DFT results

compound & system & method & remark & C 1s core-level shift (CLS) referenced to C in gas-phase hfacH bound to 3 F and C with bond lengths to heavy atoms of 1.34, 1.34, 1.34 and 1.52 Å [eV] & initial-state part of the C 1s shift (relative to C bonded to 3 F and C in gaseous Hhfac, 1.34, 1.34, 1.34 and 1.52 Å from its heavy neighbours) [eV] & final-state (screening) part of the C 1s shift (relative to C bonded to 3 F and C in gaseous Hhfac, 1.34, 1.34, 1.34 and 1.52 Å from its heavy neighbours) [eV] \\
\hline
amorphous SiO2 bearing 4.1 OH groups per square nanometer & C atom (in a molecule with no bond to the surface; bonded to 3 F and C; one of 2 alike) of intact adsorbed hexafluoroacetylacetone (enol), surface coverage 0.69 nm⁻² & r²SCAN ΔSCF on r²SCAN+rVV10 geometries & not checked against measurements; one small patch, and a learned potential made the glass; the surface is metastable, as it has a lower form & -0.71 & -0.10 & -0.61 \\